First-principles data

1. NbW2S4Te2 (No. 8), at 3 GPa: r²SCAN+D3(BJ) longest distance from Te to its first shell of neighbours 2.708 Å, change in volume -5.607 %
2. Li2Hg2PSb (No. 160), -0.5% uniaxial strain along [1-100]: r2SCAN meta-GGA mean transverse strain 0.148 %
3. YZr2Ni2 (No. 139): PBEsol+DMFT largest lasting moment of a d shell in the paramagnet 0.042 μB, largest instantaneous moment of a d shell 1.055 μB, mass enhancement of the quasiparticles 1.094
4. Ag3Si (No. 65): BEEF-vdW (remark: without LO-TO splitting) highest zone-center phonon frequency 178 cm⁻¹